Calculated properties

Task: estimate the PBEsol on r²SCAN geometries result for dissolved Pd in RuTi in Pm-3m (rich limits set by the pure elements or spontaneous vacancies, ignoring other compounds) (remark: the same calculation in r2SCAN missed its lab check; this route is in doubt).
Answer: equilibrium activation energy for diffusion by the Ru vacancy mechanism, relative to its most stable site (Ru-rich limit) 6.72 eV and equilibrium activation energy Q for diffusion via Ru vacancies in the Ti-rich limit, measured from its lowest-energy site 5.12 eV

Task: estimate the RPBE on r²SCAN geometries result for dissolved Na in cubic ruthenium monosilicide in Pm-3m (chemical-potential range limited by precipitation of the pure elements or by vacancies forming spontaneously, without other compounds as competing phases) (remark: the same calculation in r2SCAN missed its lab check; this route is in doubt).
Answer: equilibrium activation energy for diffusion by the Ru vacancy mechanism, relative to its most stable site (Ru-rich limit) 6.45 eV and equilibrium activation energy Q for diffusion via Ru vacancies in the Si-rich limit, measured from its lowest-energy site 5.04 eV

Q: What does DFT (r2SCAN) give for dissolved Ga in cubic ruthenium aluminide in Pm-3m (chemical-potential range limited by precipitation of the pure elements or by vacancies forming spontaneously, without other compounds as competing phases) (remark: this method missed its lab check; this route is in doubt)?
A: The equilibrium activation energy for diffusion by the Ru vacancy mechanism, relative to its most stable site (Ru-rich limit) is 4.94 eV, the equilibrium activation energy Q for diffusion via Al vacancies in the Ru-rich limit, measured from its lowest-energy site is 5.60 eV, the equilibrium activation energy Q for diffusion via Ru vacancies in the Al-rich limit, measured from its lowest-energy site is 2.50 eV and the equilibrium activation energy for diffusion by the Al vacancy mechanism, relative to its most stable site (Al-rich limit) is 8.86 eV.